Computed values

Calculations on Au on Al's site in GaAl3P4 (P-43m) (an ordered alloy) with DD-RSH-CAM yield a shortest Au–P separation, defect charge -2 of 2.44 angstrom and an off-centre displacement of the Au atom at charge -2 of 0.01 angstrom.